{"formula": "InGaZnO4 (amorphous, low density, 4.75 g/cm³)", "case": "In atom (neighbours O at 2.05, 2.06, 2.07 and 2.11 Å; nearest metal Ga at 2.89 Å; 2.97 Å from the defect) at an O vacancy (charge +2; the missing O was bonded to 2 In and 2 Zn; nearest metals Zn at 1.9 Å, Zn at 2.3 Å, In at 2.3 Å, In at 3.0 Å and Zn at 3.3 Å)", "xc": "HSE06 on r2SCAN geometries", "remark": "such values missed their lab check, which had only other elements; a learned potential made the glass; the structure isn't a minimum in HSE06; includes a lasting rearrangement of the glass", "C_Q (e²qQ/h) of ¹¹⁵In [MHz]": 343, "asymmetry η_Q of the quadrupole coupling tensor": 0.83}
{"formula": "In-Ga-O in the amorphous phase (In:Ga at. ratio 3:1)", "case": "In atom (bonded to 6 O at 2.07 to 2.43 Å), defect-free, quenched sample 2", "xc": "r2SCAN with semicore states", "remark": "such values missed their lab check, which had only other elements; a learned potential made the glass; the sign means little, as η is near 1", "C_Q (e²qQ/h) of ¹¹⁵In [MHz]": -193}
{"formula": "amorphous In-Ga oxide (In:Ga = 1:1)", "case": "In atom (bonded to 6 O; 3.98 Å from the defect) at an O vacancy holding one H (charge -1; as H on metal; the missing O was bonded to 4 In; nearest metals In at 2.1 Å, In at 2.3 Å, In at 2.3 Å, In at 2.6 Å and Ga at 3.1 Å)", "xc": "LAK on r2SCAN geometries", "remark": "such values missed their lab check, which had only other elements; a learned potential made the glass; it may ionize in a larger cell; metals trap two of the electrons, and in HSE06 such forms are almost never as stable as charge +1; the sign means little, as η is near 1", "C_Q (e²qQ/h) of ¹¹⁵In [MHz]": -95}
{"formula": "amorphous indium gallium zinc oxide with an atomic ratio of In:Ga:Zn = 3:1:1", "case": "In atom (bonded to 5 O; to 4 O without the defect; 2.62 Å from the defect) at an O vacancy (charge 0; the missing O was bonded to 2 In and 1 Zn; nearest metals In at 2.0 Å, Zn at 2.1 Å, In at 2.6 Å, In at 2.7 Å and Ga at 3.4 Å)", "xc": "r2SCAN meta-GGA", "remark": "such values missed their lab check, which had only other elements; a learned potential made the glass; it may ionize in a larger cell", "C_Q (e²qQ/h) of ¹¹⁵In [MHz]": -208, "asymmetry η_Q of the quadrupole coupling tensor": 0.66}